First-principles data

crystal & system & functional & remark & result \\
\hline
gas-phase dissociative ionization e⁻ + SbCl2(OiPr) → SbCl2 + OiPr⁺ (rearranged) + 2 e⁻ & - & B2GP-PLYP-D3(BJ)//ωB97X-D3(BJ) & not checked against measurements & thermochemical threshold energy at 0 K 8.87 eV \\
GaP & Au$_{i}$, growth conditions chosen to minimise the dopant's formation energy, Au chemical potential 0 eV referenced to the element & r2SCAN with HSE06 band edges & a lower state may be missing; the defect may not keep this charge in a larger cell; not checked against measurements & formation energy with Fermi level at valence band top (charge +2) 2.45 eV \\
amorphous phase of In-Ga-Zn-O with 2:3:1 cation stoichiometry & Ga atom (bonded to 4 O; 3.64 Å from the defect) at an O vacancy (charge 0; the missing O was bonded to 1 In and 2 Ga; nearest metals In at 1.6 Å, Ga at 1.8 Å, Ga at 2.1 Å, In at 2.9 Å and In at 3.6 Å) & r2SCAN & such values missed their lab check; a learned potential made the glass & quadrupole coupling C_Q of ⁷¹Ga -14.7 MHz; field-gradient asymmetry η 0.25 \\
amorphous-phase InGaZnO$_4$ & O atom (bonded to 2 In and 2 Zn; 3.70 Å from the defect) at an O vacancy (charge +2; the missing O was bonded to 1 In and 2 Zn; nearest metals Zn at 2.0 Å, In at 2.2 Å, Zn at 2.4 Å, Ga at 2.7 Å and Ga at 2.7 Å) & r2SCAN & such values missed their lab check; a learned potential made the glass & quadrupole coupling C_Q of ¹⁷O 4.00 MHz; field-gradient asymmetry η 0.56 \\